{"compound": "zinc-blende Ge0.5Si0.5", "system": "S_Ge defect, modeled as ordered, uncharged defect", "method": "r2SCAN meta-GGA", "remark": "rough, as its electronic state depends on the k-points", "nearest-neighbor S–Si distance [angstrom]": 2.39, "sulfur–silicon separation for the 2nd through 4th closest neighboring silicon atoms [angstrom]": 2.52}